Compound & Space group & Case & Method & Remark & Result \\
\hline
YScO4 & Cm, #8 & -1% biaxial strain parallel to (001) & HSE & - & calculated band gap 5.46 eV \\
HfTi2N3 & P21/m & - & r²SCAN & - & volume 10.3 Å³/atom \\
Hg3Zn5S6Te2 & P3m1, #156 & +1% strain applied along the [0001] axis & HSE & - & calculated band gap 0.53 eV \\
Fe2Ga2O5 & P-3m1 & spins ferromagnetic & vdW-DF-cx & - & calculated band gap 0.00 eV \\
La2Y3LuO9 & P3m1 & - & HSE & - & calculated band gap 5.56 eV \\
PbGe2Cl6 & C2/m & - & vdW-DF-cx & doubtful: it includes the strain energy of another functional's geometry & formation energy -1.06 eV/atom \\
Mo2Ni & I4/mcm, #140 & - & LDA & - & density of states within about 0.2 eV of the Fermi level 1.070 states/eV per atom \\
Cd2HgZnS4 & Pm & +3% biaxial strain in the (001) plane, other dimensions held & SevenNet-l3i5+D3(BJ) (machine-learned potential) & - & energy relative to the unstrained cell 16.89 meV/atom; mean in-plane stress, positive in tension 3.542 GPa \\
Ni2SnSb & P-6m2, #187 & - & TPSS & - & calculated band gap 0.00 eV \\
HfFePd6 & P4/mmm, #123 & (001)-plane biaxial strain: -2.4%, cell clamped out of plane & HSE12s & - & net magnetic moment 0.57 μB/atom \\
NbCo3Si5 & I-4m2, #119 & - & r²SCAN+rVV10 & - & formation energy -0.42 eV/atom \\
SnPt2S3Se3 & P3m1, #156 & - & PET-MAD-S 1.6+D3(BJ) (machine-learned potential) & - & lowest optical phonon at the zone centre (negative if imaginary) 26.82 cm⁻¹ \\
Ti5In4Al & P4/mmm, #123 & - & HSE & - & calculated band gap 0.00 eV \\
MnTiF6 & P-1, #2 & - & HSE & - & volume 15.7 Å³/atom \\
Hg3Bi2S2Cl8 & C2/m, #12 & - & r²SCAN+D4 & - & formation energy -0.92 eV/atom \\
LuGeSi & Cmcm & - & WC & - & formation energy -0.61 eV/atom \\